{"formula": "WMoSe4", "sg": "Pm", "xc": "rev-vdW-DF2", "energy relative to the P-6m2 ordering with 0% unlike pairs [meV atom⁻¹]": -1.634}